Simulation summary

With PET-OMat-S (machine-learned potential), we obtain for the (100) surface of IrNiGe2 [Pmn21] (3.6 Å film) a surface energy of 1.0 J/m².

Calculations on a neutral interstitial lithium atom (Li<sub>i</sub>) in monoclinic BaGa<sub>4</sub>Se<sub>7</sub> [Pc] (24-site supercell, all Δμ = 0 relative to the elemental phases) with r2SCAN (remark: doubtful) yield a defect formation energy of -0.6 eV.

Calculations on a (110)-oriented surface of tetragonal AgCuAl<sub>2</sub> [P4mm] (9.9 Å slab) with EAM (force field) yield a surface energy of 1.1 J/m².

Calculations on a (010)-oriented surface of monoclinic ordered PbS<sub>0.5</sub>Se<sub>0.5</sub> [C2/m] (4.2 Å slab) with PBEsol (remark: doubtful: it includes the strain energy of another functional's geometry) yield a surface energy of 0.3 J/m².

With WC, we obtain for a neutral O vacancy (next to 1 Si and 2 Sn) in Sn3SiO8 [Immm] (36-atom cell, from the pure elements) (remark: doubtful: it includes the strain energy of another functional's geometry) a defect formation energy of 3.2 eV.

Calculations on rhombohedral ordered PbS<sub>0.5</sub>Se<sub>0.25</sub>Te<sub>0.25</sub> [R3m] with PET-OMAD-S (machine-learned potential) yield a bulk modulus of 49 GPa.

Calculations on Y3NbO7 [Cmcm] with LDA yield an energy of formation of -3.7 eV per atom.

With r2SCAN, we obtain for ellisite (Tl<sub>3</sub>AsS<sub>3</sub>) [R3m] an energy of formation of -0.4 eV per atom.